DD-PBE0 on HSE06 geometries predicts that a titanium–nitrogen defect pair (Ti_{Hf}–N_{i}) in m-hafnium dioxide (charge +2, spin 1/2, about C1 symmetry, nucleus: Hf with 7 O at 2.06 to 2.28 Å and 1 N at 2.43 Å, 2.43 Å from the atom with the most spin) has a Voronoi atomic spin population ρ of -0.006 electrons.